{"compound": "BaPuCl4", "space_group": "C2/c", "method": "r2SCAN+U", "principal component of the electric field gradient at the barium site [×10²¹ V/m²]": 6.48, "asymmetry parameter η of the Ba EFG tensor": 0.18, "unsigned quadrupole coupling constant (QCC) of Ba [MHz]": 37.0, "frequency of the uppermost Ba NQR line [MHz]": 18.6}
{"compound": "Ga2AuBa6N", "space_group": "P2_1/c", "method": "DFT (r2SCAN)", "principal component of the electric field gradient at the gallium site [×10²¹ V/m²]": -1.90, "asymmetry parameter η of the Ga EFG tensor": 0.83, "unsigned quadrupole coupling constant (QCC) of Ga [MHz]": 7.85, "frequency of the uppermost Ga NQR line [MHz]": 4.36, "principal component of the electric field gradient at the nitrogen site [×10²¹ V/m²]": -0.63, "asymmetry parameter η of the N EFG tensor": 0.67}